DFT results

Task: estimate the HSE06 result for RbAu(SeO4)2 [C2/m].
Answer: calculated band gap 3.21 eV

Q: What does r2SCAN+rVV10 give for Cs3Hg2Cl7 [No. 139]?
A: The calculated band gap is 0.88 eV.

Task: estimate the r2SCAN+rVV10 result for CdZnTe2 [No. 115].
Answer: average volume per atom 31.2 Å³ per atom

Q: What does r2SCAN+rVV10 give for InAlTe2 [No. 140]?
A: The volumetric mass density is 5.44 g/cm^3, the signed distance to the hull of all other phases (positive above) is -9 meV atom⁻¹ and the cohesive energy is 3.30 eV atom⁻¹.